Computed values

Compound; Space group; Method; Result
monoclinic IrRh; C2/m; r2SCAN; "Ir-site Vzz 1.85 ×10²¹ V/m²; ηQ(Ir) 0.58; absolute value of the nuclear quadrupole coupling constant of iridium 36.4 MHz; highest Ir NQR frequency 19.2 MHz"
monoclinic GaIr2Ca2; C2/c; r2SCAN; "Ir-site Vzz -29.0 ×10²¹ V/m²; ηQ(Ir) 0.39"